polar orthorhombic (Pca21) Hf0.5Zr0.5O2 with Ca on 3.12% of the cation sites, compensating vacancies on 1.56% of the O sites and uncompensated vacancies on 1.56% of the O sites, stress-free, one quasi-random Zr16Hf15CaO62 cell, uniform polarization reversal through the tetragonal structure by r²SCAN+rVV10 (remark: this method missed its lab check; real films switch at far lower fields) → intrinsic coercive field for forward switching, from the steepest slope of the energy path 8.9 MV/cm, backward-switching intrinsic E_c, from the steepest gradient of the energy–polarization path 8.7 MV/cm
Ge(110):H with one H on every atop site, band of the Ge-H stretch of GeH bonded to three Ge (12 modes per cell), computational cell 1.4 nm² in area by r²SCAN+rVV10 → ω_harm (intensity-weighted mean) 2065 cm⁻¹, anharmonic frequency (Morse estimate) 1985 cm⁻¹, harmonic freq. (deuterated, H → D) 1471 cm⁻¹
unsupported (010) nanosheet comprising 6 cationic layers of m-HfO2 (P21/c), with 2 adsorbed H2O per face in a 26 Å² surface unit cell by r²SCAN on r²SCAN+rVV10 geometries (remark: not checked against measurements; sensitive to the arrangement of H) → magnitude of the vacuum-level step across the film 0.00 eV
CH2CHOH on W(110) by rev-vdW-DF2 → shortest C–W bond length between adsorbate and surface 2.17 Å, shortest H–W bond length between adsorbate and surface 2.06 Å, shortest O–W bond length between adsorbate and surface 2.27 Å, d_max(C-H) within the adsorbate 1.16 Å, C-C bond length of the adsorbed species 1.51 Å, length of the C–O bond in the adsorbed state 1.48 Å
the reaction MoOCl* → MoCl* + O* on Si-terminated Mo5Si3(110) by optB88-vdW//rev-vdW-DF2 (remark: this method puts whole depositions too far uphill) → reaction energy at infinite separation of the adsorbed species -0.31 eV
Ru (0001), bare, tetrakis(dimethylamido)hafnium adsorbed on a full inhibitor layer of 1,2,4-triazole (bound by triazole → C2H3N3*; 3.8 per nm²), less one molecule per cell,, 1.57 nm² surface unit cell, gas-phase pressure of 10 Pa by transition-state theory on optB88-vdW//r²SCAN+rVV10 (remark: not checked against measurements; it binds more strongly between the inhibitors; with estimated vibrations) → log10 of the equilibrium site occupancy (fraction of sites) by the intact molecule at 250 °C, neglecting reactions -5.0
the gas-phase reaction AlH2(OEt) → AlH2 + OEt by PBE0-D3(BJ) → reactant Al-O distance to the leaving group 1.687 Å, cumulative Wiberg-Mayer bond order of the leaving ligand to the remaining fragment 0.84, relaxed bond force constant k_relaxed for the bond that dissociates 406 N/m, Bader charge of the leaving ligand in the reactant -0.84 e, electronic dissociation energy with fragments kept at their geometries in the reactant 480 kJ mol⁻¹
zirconium nitride (ZrN) (No. 225), F bound to the Zr vacancy by r²SCAN+rVV10 on rescaled r²SCAN geometries (remark: not checked against measurements) → log₁₀ c_v for 50% F trapping at 100 °C (c_v in vacancies per host atom) -20.7, log₁₀ c_v for 50% F trapping at 400 °C (c_v in vacancies per host atom) -12.0, log₁₀ c_v for 50% F trapping at 800 °C (c_v in vacancies per host atom) -8.0
H3O⁺-assisted cleavage of the Si–O bond by HF in water for the SiF3-OSi(OH)2F cluster model of SiO2, 1 M pre-complexed etchant, +3 explicit H2O, associative route, alternative to the lowest route found by LC-ωPBE-D3(BJ)/SMD//B3LYP-D4 (remark: this method missed its lab check) → effective activation Gibbs energy at 25 °C (maximum rise above the lowest preceding minimum, reactants included) 49.1 kJ mol⁻¹
aqueous Si(OSiH3)F2-OSiH3 + H2F3⁻ reaction (Si–O cleavage, SiO2 cluster model), explicit solvation by 3 further H2O, 1 mol dm⁻³ etchant, by an associative mechanism by ωB97M-V/SMD//B3LYP-D4 (remark: this method missed its lab check; the change with temperature is unreliable) → effective activation Gibbs energy at 80 °C (maximum rise above the lowest preceding minimum, reactants included) 44.1 kJ mol⁻¹, decadic logarithm of the Eyring–Polanyi rate per bond in s⁻¹ at 80 °C with etchant at 1 mol dm⁻³ 6.3
the gas-phase silylation Zn(CH3)2 + Si2H6 → Zn(SiH3)(CH3) + SiH3CH3 by CCSD(T)//ωB97X-D3(BJ) (remark: not checked against measurements; its basis overbinds saddles with such heavy atoms, so the barrier is probably too low) → H(TS) − H(separated reactants) at 298 K on the singlet (S = 0) surface 154.5 kJ mol⁻¹
amorphous In-Ga-Zn oxide (In:Ga:Zn = 4:2:3), O atom (bonded to 3 In and 1 Zn; 3.37 Å from the defect) at an O vacancy (charge 0; the missing O was bonded to 3 In and 1 Zn; nearest metals In at 1.7 Å, In at 2.1 Å, Zn at 2.4 Å, In at 2.7 Å and Zn at 3.1 Å) by r2SCAN meta-GGA (remark: not checked against measurements; a learned potential made the glass; it may ionize in a larger cell; with the core hole its sign may differ) → ΔE_B(O 1s, initial state) with respect to the pristine-film O average 0.21 eV, initial-state O 1s core-level binding energy shift relative to the same atom in the defect-free structure -0.04 eV
Cl(ads) on Al-terminated gamma-TiAl(110) by RPBE//rev-vdW-DF2 (remark: the same calculation in rev-vdW-DF2 missed its lab check on binding energies) → harmonic-oscillator adsorption free energy at 10 Pa, 200 °C -2.27 eV, harmonic-oscillator adsorption free energy at 10 Pa, 300 °C -2.07 eV, harmonic-oscillator adsorption free energy at 10 Pa, 400 °C -1.87 eV
dissociative (e, 2e) ionisation of an isolated Sn(allyl) molecule into allyl⁺ and atomic tin by B2GP-PLYP-D3(BJ)//ωB97X-D3(BJ) (remark: not checked against measurements; an atom's spin-orbit lowering may be too small) → thermodynamic threshold (T = 0 K) 10.08 eV
solid MgO (Fm-3m), etch reaction MgO(s) + 2 Hacnac(g) → Mg(acnac)2(g) + H2O(g) (acnac = 4-iminopent-2-en-2-olate) by rev-vdW-DF2//r²SCAN+rVV10 (remark: only r2SCAN+rVV10 has a lab check's verdict) → net reaction energy per atom removed 0.83 eV
YZnGe (P63/mmc), r2SCAN structure by r2SCAN meta-GGA → ⟨v_F⟩ 5.83 ×10⁵ m/s
Si-doped m-Hf0.5Zr0.5O2 (P21/c), 6.25 cat% Si, zero pressure, one Hf15Zr15Si2O64 SQS by DFT-LDA (remark: not checked against measurements) → calculated bandgap energy (counting any defect levels) 3.77 eV
tetragonal (P42/nmc) HfO2 with Sr on 6.25% of the cation sites and compensating vacancies on 3.12% of the O sites, clamped to the polar phase's (111) plane at -2% biaxial strain, in its own lowest orientation, one quasi-random Hf30Sr2O62 cell by r²SCAN+rVV10 (remark: the tetragonal cell is distorted, and is tetragonal only on average) → mass per unit volume 10.167 g/cm³, effective polar phonon frequency 263 cm⁻¹
NiAl (Pm-3m), free-standing 0.72 nm thick (100) film, 5 atomic layers, both faces Al-terminated, with 6.1 O atoms/nm² adsorbed in an ordered layer on the top face, 300 K, current along [011] by PBEsol on rescaled r²SCAN geometries (remark: not checked against measurements) → ballistic conductance per unit width 8.64 G₀/nm, specific ballistic conductance G_b/A 0.936 ×10¹⁵ S/m², Sharvin conductance per unit area relative to the bulk value 0.907, conductivity relative to bulk at the same constant relaxation time 0.678
a single Ir adatom on bare β-Si3N4(0001) by DFT (PBEsol) (remark: the same calculation in r2SCAN+rVV10 missed its lab check on metal adatoms; the surface is metastable, as it has a lower form) → E_ads (vs. isolated atom, negative = bound) -6.865 eV
wz-ZnO:Li,Y with 4.17% Li and 4.17% Y as percentages of all cation sites, zero pressure, one Zn44Li2Y2O48 SQS by DFT (PBEsol) (remark: not checked against measurements) → a-axis length 3.251 Å, lattice constant c 5.204 Å
BaCuSb (No. 194) by r2SCAN meta-GGA (remark: without dispersion, so weakly bound layers or chains may lie too far apart) → unit cell dimension a 4.595 Å, lattice parameter c 9.593 Å; vs measured: a = 4.614, c = 9.412 Å (BeZrSi type)
a-InGaZnO4 cooled at a rate of 3 × 10¹² K/s, O atom (neighbours In at 2.05 Å (which has 6 O), In at 2.06 Å (6 O), In at 2.34 Å (6 O)), quenched, defect-free, sample ID 4, 1 eV broadening applied, energy calibrant: measured ZnO peak by LAK with a full core hole on r²SCAN geometries (remark: not checked against measurements; a learned potential made the glass) → O K-edge σ_abs at peak 1 of 3 1.06 Mb, maximum cross-section σ_max of O K-edge absorption peak 2 of 3 0.74 Mb, O K-edge XANES peak cross-section (peak 3 of 3) 0.41 Mb
S substituting for Co at the coincidence interface of Si-terminated CoSi2(111) with β-Si3N4(0001), one solute atom per 0.49 nm², matched at 4:1 surface cells, rotated by 0°, Si3N4 strained by -1.2% and -1.2% by r2SCAN meta-GGA (remark: not checked against measurements; an idealized interface, with no sites tried inside the Si3N4) → solute binding energy at the most stable site relative to a substitutional site in bulk CoSi2, negative if bound -0.79 eV
aluminum vacancy diffusion along the Σ3(111)[1-10] STGB in CsCl-structured RuAl by DFT (PBEsol) (remark: not checked against measurements; not relaxed in its magnetic state) → defect segregation energy with respect to bulk RuAl (negative = bound) -1.34 eV
tetragonal (P42/nmc) HfO2 with Sm on 18.8% of the cation sites and compensating vacancies on 4.69% of the O sites, stress-free, one quasi-random Hf26Sm6O61 cell by r²SCAN+rVV10 (remark: not checked against measurements; the tetragonal cell is distorted, and is tetragonal only on average; the cell is held, and may deform if free; nearer to cubic than to tetragonal) → one third of the trace of the optical dielectric tensor 4.64
amorphous In-Zn oxide (In:Zn = 1:1), In atom (neighbours O at 2.16, 2.19, 2.22, 2.22, 2.25 and 2.31 Å; nearest metal Zn at 3.33 Å; 5.82 Å from the defect) at an O vacancy (charge +1; the missing O was bonded to 4 In; nearest metals In at 1.9 Å, In at 2.2 Å, In at 2.7 Å, In at 2.7 Å and Zn at 3.1 Å) by r2SCAN meta-GGA (remark: not checked against measurements; a learned potential made the glass; it may ionize in a larger cell; this method's Ga and In couplings were 30 to 70% too small in two measured radicals; the isotropic part lacks core polarization; this form is never the stable one in HSE06) → ¹¹⁵In Fermi contact hyperfine coupling 103 MHz, smallest-magnitude eigenvalue of the In-115 hyperfine matrix 102 MHz, ¹¹⁵In A-tensor principal value (middle by absolute value) 102 MHz, ¹¹⁵In A-tensor principal value (largest by absolute value) 106 MHz
gas-phase ion-pair formation e⁻ + SbH2(SMe) → SbH2⁺ + SMe⁻ + e⁻ by ωB97M-V//ωB97X-D3(BJ) (remark: not checked against measurements) → thermodynamic threshold (T = 0 K) 9.17 eV
a free-standing (100) film of 8 cation layers cut from tetragonal (P42/nmc) Hf0.5Zr0.5O2, indexed on a 3.6 × 3.6 × 5.2 Å cell, Hf and Zr in alternate planes, bare by r²SCAN+rVV10 (remark: not checked against measurements) → relative energy of the parent bulk polymorph, referenced to bulk monoclinic P21/c 94.5 meV per cation
elementary step CH3NH2* → CH3NH* + H* at the Co/Si-terminated (100) surface of CoSi by RPBE//rev-vdW-DF2 (remark: not checked against measurements) → reaction energy at infinite separation of the adsorbed species 0.19 eV
Si2Cl6/fluorinated α-Al2O3(0001) (15.3 bridging F nm⁻²), associative (non-dissociative) adsorption at 0.73 nm⁻² by r²SCAN+rVV10 → Q_Bader(adsorbate), net 0.03 e, ΔE_vac on adsorption 0.00 eV
the reaction CH2C(O)CHCC* → CCCHCO* + CH2* on Co(0001) by RPBE//rev-vdW-DF2 (remark: not checked against measurements) → reaction energy at infinite separation of the adsorbed species 0.44 eV